First-principles data

When orthorhombic HgBaSe₂ [#26] is calculated with an optimally tuned hybrid (PBE-based), the SR exact-exchange weight from optimal tuning is 33.8 % and the spread of the Wannier function used for tuning is 2.92 Å².
We ran an optimally tuned hybrid (PBE-based) on rhombohedral Ga₃O₃N [#166] and found that its SR exact-exchange weight from optimal tuning is 22.9 % and its spread of the Wannier function used for tuning is 1.68 Å².
When 2H-WSe₂ is calculated with an optimally tuned hybrid (PBE-based), the SR exact-exchange weight from optimal tuning is 6.0 % and the spread of the Wannier function used for tuning is 4.36 Å².
We ran an optimally tuned hybrid (PBE-based) on CaWO4 [I41/a] and found that its SR exact-exchange weight from optimal tuning is 24.7 % and its spread of the Wannier function used for tuning is 1.09 Å².
We ran an optimally tuned hybrid (PBE-based) on tetragonal GaZn₂AgS₄ [#121] and found that its SR exact-exchange weight from optimal tuning is 29.1 % and its spread of the Wannier function used for tuning is 2.08 Å².
We ran an optimally tuned hybrid (PBE-based) on hexagonal elpasolite AlNaCs₂F₆ and found that its SR exact-exchange weight from optimal tuning is 45.3 % and its spread of the Wannier function used for tuning is 0.58 Å².
When orthorhombic BiBr₂F [#71] is calculated with an optimally tuned hybrid (PBE-based), the SR exact-exchange weight from optimal tuning is 37.2 % and the spread of the Wannier function used for tuning is 1.70 Å².
We ran an optimally tuned hybrid (PBE-based) on hexagonal GaScO₃ [#185] and found that its SR exact-exchange weight from optimal tuning is 26.8 % and its spread of the Wannier function used for tuning is 1.09 Å².
When orthorhombic Sr₂GeSe₄ [#40] is calculated with an optimally tuned hybrid (PBE-based), the SR exact-exchange weight from optimal tuning is 35.3 % and the spread of the Wannier function used for tuning is 2.41 Å².
We ran an optimally tuned hybrid (PBE-based) on orthorhombic ordered Sr₀.₅Ca₀.₅HfO₃ [#44] and found that its SR exact-exchange weight from optimal tuning is 26.3 % and its spread of the Wannier function used for tuning is 1.21 Å².
When orthorhombic Cd₃LaAs₃ [#63] is calculated with an optimally tuned hybrid (PBE-based), the SR exact-exchange weight from optimal tuning is 31.4 % and the spread of the Wannier function used for tuning is 3.96 Å².
When tetragonal BeAg₂SiS₄ [#82] is calculated with an optimally tuned hybrid (PBE-based), the SR exact-exchange weight from optimal tuning is 29.7 % and the spread of the Wannier function used for tuning is 2.05 Å².
We ran an optimally tuned hybrid (PBE-based) on LaCu3Se3 [P-31m] and found that its SR exact-exchange weight from optimal tuning is 24.7 % and its spread of the Wannier function used for tuning is 2.90 Å².
We ran an optimally tuned hybrid (PBE-based) on Cu2MgGeSe4 [Pmn21] and found that its SR exact-exchange weight from optimal tuning is 25.4 % and its spread of the Wannier function used for tuning is 4.12 Å².
We ran an optimally tuned hybrid (PBE-based) on tetragonal BeZnGe₂N₄ [#82] and found that its SR exact-exchange weight from optimal tuning is 21.9 % and its spread of the Wannier function used for tuning is 1.46 Å².
When Cu2MgGeTe4 [I-42m] is calculated with an optimally tuned hybrid (PBE-based), the SR exact-exchange weight from optimal tuning is 32.2 % and the spread of the Wannier function used for tuning is 3.04 Å².